{"formula": "CoPtSi₂", "sg": "Pmc2₁", "case": "-1.2% uniaxial strain along [100]", "xc": "LDA", "V/N [Å^3/atom]": 12.8}
{"formula": "AgAl₃", "sg": "P4/mmm", "xc": "GGA-PBEsol", "V/N [Å^3/atom]": 16.3}